[r2SCAN meta-GGA] Pd3AuTe8 (space group C2/m), neutral Te vacancy (site 3 of 3), 36-atom cell: mean outward shift of the defect site's first shell of neighbours = 0.087 Å, largest shift of a host atom = 0.198 Å
[HSE06 hybrid DFT] D022 VAl3 (space group I4/mmm), Ge substituting for V, 1 in 9: substitution energy = 4.14 eV